* aqueous conversion of [Ta(NO3)(OH)4(H2O)] (distorted octahedral, singlet, ligand bound by 1 O) to [Ta(NO3)(OH)4(H2O)] (pentagonal bipyramidal, singlet, ligand bound by 2 O), ligand, in any protonation state: nitrate: r2SCAN-D4/SMD//B3LYP-D4 with no outer waters (remark: not checked against measurements) ΔG° at 25 °C -3.6 kJ mol⁻¹
* a vacancy of Ta in amorphous Ta4N5, mean over sites: RPBE on r2SCAN geometries (remark: not checked against measurements; a learned potential made the glass; sites were chosen for an easy hop of the host's atom) barrier for a nearby tantalum atom to jump into the vacant site 0.94 eV
* initially bare GaN(10-10), after adsorbing 9.1 HCl per nm², removal of one surface atom as NH3(g), 0.99 nm² cell: RPBE//r2SCAN+rVV10 (remark: not checked against measurements; a rebuilt layer, which a real surface needn't reach; an upper bound) ΔE_removal at the most favorable site found, with any ligands drawn from the surface -0.13 eV
* amorphous InGaZnO4 with 6.9 OH per nm², C atom (bonded to 3 H and Ga; one of 3 alike) of intact adsorbed GaMe3, coverage 0.86 per nm²: r2SCAN on r2SCAN+rVV10 geometries (remark: one small patch, and a learned potential made the glass; the surface is metastable, as it has a lower form; at best metastable, as a reacted form is lower) ground-state QTAIM charge of C -0.36 e, final-state Bader charge of C, including the core-hole charge -1.20 e, adsorbate's uptake of Bader electrons in response to core ionisation (overstates the charge transfer) 0.09, range of initial-state C 1s core-level shifts among like atoms (max − min) 0.35 eV
* fluorinated (-111)-oriented slab of monoclinic ZrO2 with 18.0 × 10¹⁴ fluorine atoms per cm², ligand transfer F* + Si(CH3)4 → CH3* + SiF(CH3)3, which hands CH3 to a top Zr atom (originally bonded to 5 F and 3 O), cell area 1.33 nm²: r2SCAN+rVV10 (remark: the starting site has a lower form; the surface is metastable, as it has a lower form) ZPE correction to the adsorption energy before reaction 0.02 eV
* 6-atom Pt nanocluster on the clean (10-10) face of wurtzite-type ZnO, most stable 3D or vertical isomer: r2SCAN+rVV10 shortest Pt-Pt internuclear distance in the cluster 2.45 Å, distance to the nearest surface O atom 2.09 Å, qB(cluster) -0.10 e, sum of the Hirshfeld spin moments of the cluster atoms 0.0 μB, cluster–substrate binding energy excluding the relaxation of the detached cluster (positive = bound) 9.10 eV
* Sn_2 cluster on uncovered β-Mo2N(001), best structure from the search, no reaction with the substrate: r2SCAN+rVV10 (remark: this method missed its lab check; the slab's magnetism may be an artefact) binding energy per atom relative to isolated adatoms (positive = bound) -0.32 eV, single-atom removal energy, referenced to an isolated adatom on the surface -0.63 eV, cluster binding energy per atom with respect to atoms in vacuum (> 0 if bound) 4.19 eV
* bare NiSi(010), in the setting Pnma, whose b is the shortest axis, C atom (in C2F3O; bonded to O and C, and to Si and Ni of the surface) of reacted CF3COOH (split into OH (on Si) and C2F3O (on Ni and Si)), coverage 0.89 per nm²: r2SCAN on r2SCAN+rVV10 geometries (remark: the thin slab distorts; the surface is metastable, as it has a lower form; other products may be lower) ground-state QTAIM charge of C -0.19 e, final-state Bader charge of C, including the core-hole charge -0.77 e, adsorbate's uptake of Bader electrons in response to core ionisation (overstates the charge transfer) 0.82